Computed values

r2SCAN on r2SCAN+rVV10 geometries gives a surface Co atom (bonded to 9 Co, and to C of the adsorbate; 0.2 Å above the adsorbate-free surface's top heavy atom; one of 3 alike) beside intact adsorbed tricarbonyl(1,3-cyclohexadiene)ruthenium on bare (0001)-oriented cobalt surface (coverage 1.19 per nm²) an atoms-in-molecules (AIM) charge on Co in the ground state of 0.10 e, a QTAIM charge of Co in the presence of the core hole, including the hole's charge of -0.01 e, a m_spin at the Co site (ground state) of 1.58 Bohr magnetons, a local spin moment ms(Co) with the core hole present of 0.31 Bohr magnetons and a max–min spread in initial-state Co 2p3/2 chemical shifts among like atoms of 0.14 eV.